compound & symmetry & system & functional & remark & E$_{form}$ [eV atom⁻¹] \\
\hline
(V$_{x}$Mn$_{1-x}$)$_{2}$O$_{5}$ (x = 0.625) & Pmmn & configurationally random alloy & r2SCAN+rVV10 & - & -2.08 \\
Ni$_{3}$Si$_{0.5}$Sn$_{0.5}$ & Pm$\bar{3}$m & configurationally random alloy & r²SCAN & - & -0.26 \\
monoclinic Mg$_{2}$Si$_{5}$N$_{8}$ & Cc & - & r²SCAN & - & -1.27 \\
Ba2AuAl & R3m & - & r2SCAN+rVV10 & - & -0.47 \\
Gd$_{0.667}$Y$_{2.333}$GaO$_{6}$ & Cmc2$_{1}$ & configurationally random alloy & r²SCAN & - & -3.43 \\
KHg2RuBr8 & P-1 & - & r2SCAN+rVV10 & - & -0.72 \\
PdSi$_{1-x}$Sn$_{x}$ (x = 0.5) & Pnma & configurationally random alloy & r²SCAN & - & -0.46 \\
Pb0.745Zn0.255S & Fm-3m & random alloy & r2SCAN+rVV10 & The cell didn't keep the structure that is given, since its atoms moved up to 0.9 Å from their sites, so its values are those of a distorted form & -0.65 \\
Sr$_{2}$V$_{0.125}$Sn$_{0.875}$O$_{4}$ & I4/mmm & configurationally random alloy & r2SCAN+U & - & -2.76 \\
Ge$_{1.889}$Si$_{1.111}$N$_{4}$ & P6$_{3}$/m & configurationally random alloy & r²SCAN & - & -0.57 \\
CoTeS & P3m1 & - & r2SCAN+rVV10 & - & -0.24 \\
Ti2In0.75Al0.25N & P63/mmc & random alloy & r²SCAN & - & -1.23 \\
rhombohedral Sc$_{2}$GeS & R$\bar{3}$m & - & r²SCAN & - & -1.52 \\
monoclinic Ca$_{3}$Zn$_{4}$In$_{2}$ & C2/m & - & r²SCAN & - & -0.40 \\
Te$_{1-x}$S$_{x}$ (x = 0.133) & P3$_{1}$21 & configurationally random alloy & r2SCAN+rVV10 & - & 0.02 \\
monoclinic BiAuS$_{2}$ & Pm & - & r2SCAN+rVV10 & - & -0.22 \\
SrGa$_{3.6}$Al$_{0.4}$O$_{7}$ & C2/c & configurationally random alloy & r²SCAN & - & -2.40 \\
Mn$_{x}$Pd$_{1-x}$NiAs (x = 0.222) & P$\bar{6}$2m & configurationally random alloy & r²SCAN & - & -0.32 \\
trigonal Ag$_{2}$HfCl$_{6}$ & P$\bar{3}$1m & - & r2SCAN+rVV10 & - & -1.50 \\
Ag$_{1-x}$Rh$_{x}$ (x = 0.508) & Fm$\bar{3}$m & configurationally random alloy & r²SCAN & - & 0.23 \\
A-site-ordered spinel CuInCr$_{4}$Se$_{8}$ & - & - & r²SCAN & - & -0.79 \\
Zn(Al$_{x}$Ga$_{1-x}$)$_{2}$O$_{4}$ (x = 0.375) & Fd$\bar{3}$m & configurationally random alloy & r²SCAN & - & -2.34 \\
monoclinic CuMn$_{3}$(PO$_{4}$)$_{4}$ & Pm & - & r²SCAN & - & -2.12 \\
CuMnO2 & C2/m & - & r2SCAN+U & - & -1.50 \\